DFT results

Y on Al's site in a stack of amorphous Al2O3 between Mo(110) electrodes, 2.7 Å from the electrode's outer plane at interface 1, at a site bonded to 4 O, 8.9×10¹³ per cm²; PBEsol (remark: one site in one model); defect-induced gain in Bader electrons of the electrode: -0.21; charge state of the Y atom by Bader charge partitioning: 2.08 e
amorphous Ga-Zn oxide (Ga:Zn = 5:1), Ga atom (with a share of the trapped electrons; neighbours O at 1.89, 1.90, 1.95 and 2.10 Å; nearest metal Ga at 2.38 Å; 1.45 Å from the defect) at an O vacancy holding one H (charge -1; as H on metal; the missing O was bonded to 2 Ga and 2 Zn; nearest metals Ga at 1.4 Å, Ga at 1.7 Å, Ga at 2.1 Å, Ga at 3.0 Å and Ga at 3.6 Å); r2SCAN (remark: such values missed their lab check; a learned potential made the glass; metals trap two of the electrons, and in HSE06 such forms are almost never as stable as charge +1; the sign means little, as η is near 1); C_Q(⁷¹Ga): -12.6 MHz; asymmetry parameter η of the electric field gradient tensor: 0.93